Calculated properties

RPBE predicts that the (001) surface of Ti3B4 [Immm] has an adsorption energy of whole N2 in RPBE of -1.57 eV.

RPBE predicts that the (1 0 5) face of ThSi2-type yttrium disilicide has an adsorption energy of whole N2 in RPBE of -0.17 eV.